Computed values

Within Boltzmann equation in the hybrid HSE06, with Sc's mass set to 175, monoclinic wolframite NbScO₄ (temperature: 300, mass of: Sc, mass: 175.0) is found to have a direction-averaged lattice thermal conductivity κ_lat at 300 K from the HSE06 phonon BTE with one element's atomic mass altered of 7.29 W/mK, a κL along the highest-κL direction with one element's mass modified (BTE, HSE06, 300 K) of 9.59 W/mK, a smallest eigenvalue of κ_lat (HSE06, phonon BTE, T = 300 K, one element's mass altered) of 4.64 W/mK, a lattice thermal conductivity anisotropy ratio κ_max/κ_min at 300 K (BTE, HSE06, one element's mass changed) of 2.06, a mean lattice thermal conductivity κl at 300 K from HSE06 Boltzmann transport, with all elements monoisotopic and one assigned a different mass of 7.29 W/mK and a mean frequency-normalised phonon broadening at 300 K from HSE06 Boltzmann transport with one element's atomic mass artificially changed of 1.89 %.